Crystal	Space group	Case	Theory	DOS mass of holes mdh from G0W0 quasiparticle bands [m0]
rock-salt ScN	Fm-3m	-	G₀W₀@r2SCAN, with spin-orbit coupling where it matters, at 300 K	0.95
tetragonal ordered SrZr0.75Ti0.25O3	No. 123	-	G₀W₀@r2SCAN, with spin-orbit coupling where it matters, at 300 K	7.84
cubic BiRhTe	No. 198	start: HSE06, carriers: holes	G₀W₀@HSE06, with spin-orbit coupling where it matters, at 300 K	1.22
tetragonal Ag3InGa2Se6	No. 82	-	G₀W₀@r2SCAN, with spin-orbit coupling where it matters, at 300 K	0.60
antiperovskite Ca3BiN	No. 221	-	G₀W₀@r2SCAN, with spin-orbit coupling where it matters, at 300 K	0.29
orthorhombic ZnTiN2	No. 33	-	G₀W₀@r2SCAN, with spin-orbit coupling where it matters, at 300 K	5.68
In3GaP4	P-43m	-	G₀W₀@r2SCAN, with spin-orbit coupling where it matters, at 300 K	0.96
Ga2SiS	I-42d	start: r²SCAN, carriers: holes	G₀W₀@r2SCAN, with spin-orbit coupling where it matters, at 300 K	2.10
CaMg2P2	P-3m1	-	G₀W₀@r2SCAN, with spin-orbit coupling where it matters, at 300 K	0.68
tetragonal ordered Mg0.5Zn0.5S	No. 122	-	G₀W₀@r2SCAN, with spin-orbit coupling where it matters, at 300 K	1.78
orthorhombic ordered Rb1.5Na0.5Te	No. 72	-	G₀W₀@r2SCAN, with spin-orbit coupling where it matters, at 300 K	10.76
orthorhombic ZnGa2GeN4	No. 31	start: r²SCAN, carriers: holes	G₀W₀@r2SCAN, with spin-orbit coupling where it matters, at 300 K	2.11